compound, system, method, remark, shortest bond from adsorbate C to surface Ti [Å], shortest bond from adsorbate Ga to surface O [Å], largest change in Ga-C bond length on adsorption [Å]
GaMe3 adsorbed on bare anatase TiO2(001), "coverage 0.78 per nm², intact", r²SCAN+rVV10, "partly dissociated, with a bond stretched by over 18%; the real surface's reconstruction is left out; the surface is metastable, as it has a lower form; a bond of the surface opens", 2.15, 1.88, 0.412